DFT results

| formula | symmetry | system | method | remark | result |
|---|---|---|---|---|---|
| CdCuOS | P4/nmm | - | HSE | doubtful: it relaxed to a cell whose proportions differ from the given one's by over 8% | mean atomic volume 18 Å3/atom |
| Zr4W | I4/m | on the lattice of Ti4W | PET-OMat-S (machine-learned potential) | without LO-TO splitting | ω_max(Γ) 239 1/cm |
| intermetallic CoFePt2 | I-4m2 | - | GGA-PBEsol | not the ground state | near-Fermi-level density of states (DOS, window half-width ≈ 0.2 eV) 1.390 states/eV per atom; average v_F 2.176 10⁵ m/s; spin polarization near the Fermi level 17.43 %; modulus of rigidity (Hill average) 88.24 GPa; Young's modulus (Voigt–Reuss–Hill average) 237.2 GPa; elastic tensor component C11 316.4 GPa |
| intermetallic SrAu5 | F-43m | - | PET-MAD-S 1.6 (machine-learned potential) | without LO-TO splitting | ω_max(Γ) 194 1/cm |
| CoCu2Sn2 | P-6m2 | - | SOGGA | - | near-Fermi-level density of states (DOS, window half-width ≈ 0.2 eV) 0.377 states/eV per atom |
| Bi2TiO5 (bismuth titanium oxide) | Cmc2_1 | - | LDA | - | mean atomic volume 15 Å3/atom |
| TiSi2C3 | P3m1 | -2% uniaxial strain along [0001] | TM | - | theoretical bandgap energy 1.2 eV |
| CaSWO6 | P3 | - | GGA-PBEsol | - | mean atomic volume 13 Å3/atom |